6-cation-layer free-standing (10-10) slab of hexagonal wurtzite GaN (P63mc), 2×1 cell, bare, doped with 1 Y for Ga per 33 Å² cell, dopants in the second cation layer by r²SCAN+rVV10 (remark: this method missed its lab check) => dopant segregation energy E_seg referenced to the film's middle layers (negative when segregation is favoured) -0.234 eV per Y
substrate-free HfO2 film 6 cation layers thick, cut parallel to the (001) plane of the antipolar Pbca crystal, indexed on a 10.0 × 5.2 × 5.0 Å cell, bare, doped with 2 Y for Hf and 1 O vacancy per 52 Å² cell, dopants in the second cation layer by r²SCAN+rVV10 (remark: this method missed its lab check; includes a lasting rearrangement of the host; includes a move of the O vacancy to the surface; includes a rearrangement of a face with the dopants in the middle) => dopant segregation energy E_seg referenced to the film's middle layers (negative when segregation is favoured) -0.357 eV per Y